First-principles data

RhZn2Ga (P2_1/m), (001) in-plane biaxial strain of +0.5% / PET-MAD-S 1.6 (machine-learned potential) / cell volume per atom: 14.1 Å3/atom